Computed values

Compound & Space group & Case & Functional & Result & measured \\
\hline
HfSnS$_{4}$(110) & I4$_{1}$/a & 6.6 Å film & DFT (PBE) & ionization potential 5.5 eV & - \\
ordered CuIn$_{0.5}$Al$_{0.5}$O$_{2}$(10-10) & P-3m1 & 8.0 Å film & MACE-MPA-0 (machine-learned potential) & surface energy γ 0.5 J/m^2 & - \\
ordered In$_{0.75}$Ga$_{0.25}$Te$_{0.5}$Se$_{0.5}$ & P3m1 & - & revPBE+D3 & calculated largest E$_{g}$ near the Fermi energy 0.453 eV; calculated E$_{LUMO}$ − E$_{HOMO}$ 0.453 eV & - \\
alpha-quartz SiO$_{2}$(0001) & P3$_{1}$21 & 5.5 Å film & HSE03 & ionization potential 9.4 eV & SiO2 (amorphous): ionisation energy 9.4 eV \\